H-covered Ge(001)-2×1, reaction AsH3(g) + H* → AsH2* + H2(g) (exchange with a surface group; the two bonds swap partners) at a surface Sn atom next to Ge, 2.56 nm² cell; rev-vdW-DF2//r²SCAN+rVV10 (remark: not checked against measurements); activation barrier (from the adsorbed state) 1.28 eV; transition-state energy (relative to the separated reactants) 1.10 eV; reverse barrier (from the adsorbed products) 1.83 eV; overall barrier (largest rise from any state to a later one, desorption included) 1.28 eV
AlN, layered hexagonal, buckling suppressed by constraint, cation-site dopants Zn (16.7%) and Si (16.7%), film constrained in plane to the (0001) net of the wurtzite phase, equibiaxial strain -1%, alloy modeled by one Al₃₂Zn₈Si₈N₄₈ SQS; HSE06 on r²SCAN+rVV10 geometries (remark: not checked against measurements); energy relative to the wurtzite film 573.1 meV per formula unit